interstitial oxygen near the interface of SiO2 on Si3N4, 2.9 Å into the amorphous Si3N4 from interface 1, bonded to 2 Si at charge +1, bonded to 2 Si at charge -2 | HSE06 (remark: one site in one model; a metastable level; includes a wider rearrangement of the stack; not converged with the cell's size; this method missed its lab check) | charge transition level above the a-Si3N4 VBM for -1 → 0, at the fixed geometry of the initial charge state 1.61 eV | reorganization energy in the final charge state, q = -1 → 0 1.55 eV | ΔQ (0/-1) 3.0 amu^½ Å
the reaction Al(CH3)3* → Al(CH3)2* + CH3* on Al-terminated RuAl(100) precovered with 6.5 CH3 per nm², 1.07 nm² cell | RPBE//rev-vdW-DF2 (remark: the layer rearranges into a higher form than its reference, and a lower one may exist; only an estimate, as no saddle converged; the reactant is unbound in this method, so this means little) | energy barrier for the surface reaction from the adsorbed initial state 2.11 eV
gaseous PEt2, name: diethylphosphorus | binary-encounter-Bethe (BEB) theory on Hartree-Fock orbitals with an ωB97M-V threshold (remark: not checked against measurements) | total electron impact ionisation cross-section at 50 eV 14.3 Å² | total electron impact ionisation cross-section at 70 eV 14.9 Å² | total electron impact ionisation cross-section at 100 eV 14.2 Å² | total electron impact ionisation cross-section at 200 eV 11.0 Å² | total electron impact ionisation cross-section at 500 eV 6.32 Å² | total electron impact ionisation cross-section at 1000 eV 3.80 Å²
amorphous Si3N4 with 4.3 NH2 and 4.3 NH per nm², MoF6 adsorbed on a full inhibitor layer of acetic acid (bound by AcOH + NH2* → C2H3O2* + NH3; 4.3 per nm²), less one molecule per cell,, 1.16 nm² cell | HSE06-D3(BJ)//r2SCAN+rVV10 (remark: not checked against measurements; one patch of a glass that a learned potential made; the slab has a lower form) | molecular adsorption energy, E(surface + molecule) − E(surface) − E(molecule) -0.69 eV
oxidative addition reaction Rh(CH2CHCH2)(CO)2 + Si2H6 → Rh(CH2CHCH2)(SiH3)2(CO)2 in the gas phase | ωB97X-D3(BJ) | net atomic charge of Rh in the product from Hirshfeld population analysis 0.21 e
HfO2 (space group P21/c), (001) surface, baddeleyite structure, axes a < b < c, β = 100°, 15.6 Å slab, cut between atomic planes 0.21 Å apart, with O outermost on both sides, reconstructed in a cell of 5.11 × 10.36 Å | r²SCAN (remark: may be a surface state) | depth of the highest filled level below the vacuum level (the lower of its 2 distinct values) 7.92 eV | depth of the highest filled level below the vacuum level (the higher of its 2 distinct values) 7.99 eV
exit-channel complex of the protolysis RhF6(g) + N2H4(g) → Rh(NH2NH)F5(g) + HF(g), quartet | ωB97X-D3(BJ) | interatomic distance R(Rh-F) for the bond cleaved during the reaction 3.59 Å | Mayer bond order for the rhodium–fluorine bond that undergoes cleavage in the reaction 0.00 | interatomic distance R(H-N) for the bond cleaved during the reaction 2.71 Å | Mayer bond order for the hydrogen–nitrogen bond that undergoes cleavage in the reaction 0.00 | d(Rh–N) for the bond formed by the reaction 2.03 Å | Rh-N Mayer bond order (bond formed by the reaction) 0.69
β-Ga2O3 (space group C2/m), F on O's site next to interstitial H, charge 0, at a 3-fold site of O, C1 symmetry, local vibrational mode: the 3rd highest of 3, a bend or wag of H across its bonds to Ga and Ga | HSE06 at r2SCAN's lattice | wave number within the harmonic approximation 1025 cm⁻¹
SiHI* on the Si-terminated hexagonal MoSi2(10-11) surface | optB88-vdW//rev-vdW-DF2 (remark: the same calculation in rev-vdW-DF2 missed its lab check; the surface itself rearranges; some starts fell apart, so it may be short-lived) | formation energy referenced to gas-phase SiH4, HI and H2 -1.79 eV
removal of AsH3 from gaseous ZnCl2(AsH3) to leave ZnCl2 | B2GP-PLYP-D3(BJ)//ωB97X-D3(BJ) (remark: not checked against measurements) | BDE at 0 K 0.36 eV
α-AlF3(01-12) (CN = 5 site), reaction Al* + 3 F* + H(Me2amd)(g) → Al vacancy + AlF2(Me2amd)(g) + HF(g) (Me2amd = N,N'-dimethylacetamidinate) at a top Al atom (originally bonded to 5 F), 1.92 nm² cell | ωB97M-V//r2SCAN+rVV10 (remark: r2SCAN+rVV10 missed its lab check on which materials etch) | energy of the overall reaction per atom removed 5.07 eV
wurtzite AlN with Zn on 4.17% of the cation sites and Zr on 4.17% of the cation sites, stress-free, one quasi-random Al44Zn2Zr2N48 cell | r2SCAN+rVV10 | effective coordination of N atoms 3.9 | mean bond length around N 1.900 Å
amorphous In-Zn oxide (In:Zn = 1:3), Zn atom (bonded to 4 O; 3.19 Å from the defect) at an O vacancy holding one H (charge +1; as H on metal; the missing O was bonded to 1 In and 3 Zn; nearest metals Zn at 2.0 Å, Zn at 2.0 Å, In at 2.4 Å, Zn at 2.4 Å and Zn at 3.2 Å) | LAK on r2SCAN geometries (remark: such values missed their lab check; a learned potential made the glass) | QCC C_Q for Zn-67 21.4 MHz
a-In–Ga–Zn–O with cation ratio In:Ga:Zn = 2:1:1, O atom (neighbours Ga at 1.84 Å (which has 3 O), In at 2.13 Å (6 O), In at 2.15 Å (6 O); 3.07 Å from the defect) at an O vacancy (charge 0; the missing O was bonded to 1 In, 1 Ga and 1 Zn; nearest metals Zn at 1.5 Å, Ga at 1.7 Å, In at 2.1 Å, Ga at 2.9 Å and Zn at 3.5 Å) | HSE06 on r2SCAN geometries (remark: such values missed their lab check; a learned potential made the glass; the sign means little, as η is near 1) | ¹⁷O quadrupolar coupling constant C_Q 3.95 MHz | EFG asymmetry parameter η 0.91
bare Si(001)-2×1, band of the bend of SiH bonded to three Si (2 modes per cell) at the reacting site after the step SiH3CH3(g) → SiH2CH3* + H* (at neighbouring atoms of two dimers in one row (bare Si and bare Ge)), 2.4 nm² cell | r2SCAN+rVV10 (remark: the product may have lower forms) | ω_harm (intensity-weighted mean) 625 cm⁻¹ | harmonic wavenumber after deuteration (H → D) 459 cm⁻¹
monoclinic IGZO (space group P2/m, No. 10), nearest-neighbor Zn_{Ga}–Hf_{In} pair, with its cations ordered, in its lowest form at each charge | HSE06 (remark: not checked against measurements) | formation energy change ΔE_form of the defect in charge state 0 for a -1.5% hydrostatic change in cell volume 27 meV | formation energy change ΔE_form of the defect in charge state 0 for a +1.5% hydrostatic change in cell volume -31 meV | E_form(ε_biax = -2%) − E_form(ε_biax = 0), (001) plane, q = 0 52 meV | E_form(ε_biax = +2%) − E_form(ε_biax = 0), (001) plane, q = 0 -51 meV | change in defect formation energy at -1% strain under uniaxial stress along [100], charge state 0 9 meV | change in defect formation energy at +1% strain under uniaxial stress along [100], charge state 0 -10 meV